DFT results

Formula  Symmetry  System  Theory  WF [eV]
LaRh2Ga2  P4/nmm, no. 129  (001) surface, terminated by half a layer of La over Ga  DFT-r2SCAN  2.91